1. ordered Sn₀.₅Si₄.₅C (P3, #143): GLLB-SC electron effective mass m* 0.30 m_e
2. lead selenide (PbSe), 2D sheet, ε_biax = +1% in plane: DFT (LDA) computed minimum direct band gap 1.097 eV
3. zinc-blende AlP (F-43m), +1% biaxial strain in the (001) plane: DFT-PBEsol mass density 2.331 g/cm³, ⟨d_NN⟩ 2.376 Å, shortest center-to-vertex distance in the P coordination polyhedron 2.376 Å, largest P–ligand distance in the first coordination shell 2.376 Å, out-of-plane strain normal to (001) -1.046 % [expt.: unstrained AlP (zincblende, F-43m): density = 2.424 g/cm³ (calculated from crystal structure)]
4. IrCoGe (P63/mmc): DFT-PBE N(E) within ~0.2 eV of E_F 0.687 states/eV per atom
5. 2-manganese tetraphosphide: DFT-PBEsol enthalpy of formation -0.47 eV atom⁻¹
6. LiInOTe (Pmm2): DFT-r2SCAN (remark: doubtful: it relaxed to a cell whose proportions differ from the given one's by over 8%) volume 21.1 A^3/atom
7. MgTi₂O₄ (Fd3̄m, #227): SCAN N(E) within ~0.4 eV of E_F 0.581 states/eV per atom
8. ZrSnS₄ (P3m1, #156), same cell size and shape as TiSnS₄: DFT-HSE06 computed band-gap energy 1.38 eV
9. YHF (F4̄3m, #216), at 12 GPa: DFT-r2SCAN volume 11.8 A^3/atom
10. WNbS3Se (P3m1): rVV10 computed band-gap energy 0.00 eV
11. Si₃C (P4̄m2, #115): Tersoff (force field) min. optical phonon freq. at Γ (imag. as negative) 332.4 1/cm
12. SnTe (F-43m): DFT-PBE computed band-gap energy 0.16 eV [expt.: SnTe (phase not stated): band gap = 0.3 eV (4 K, approximate)]
13. HgGeF₆ (P4/mmm, #123): DFT (LDA) volume 17.7 A^3/atom
14. ordered Sn₀.₅Si₀.₅O₂ (P2, #3), (001) plane strained biaxially by -2%: SevenNet-0 (machine-learned potential) energy difference ΔE with respect to the unstrained lattice 1.788 meV/atom, average of the two in-plane principal stresses (tension taken as positive) -0.909 GPa
15. ordered RuSi₀.₂₅Ge₀.₇₅ (R3, #146), same cell size and shape as Co₄SiGe₃: DFT-PBEsol elastic tensor component C33 713.9 GPa, elastic tensor component C44 158.9 GPa, isotropic Poisson ratio (VRH) 0.337, polycrystalline P-wave velocity 7.748 km s⁻¹, speed of sound (shear waves, polycrystal) 3.845 km s⁻¹, Debye characteristic temperature from elastic data 568.0 K
16. K5NaS3 (P-62m): DFT (LDA) electron effective mass m* 0.29 m_e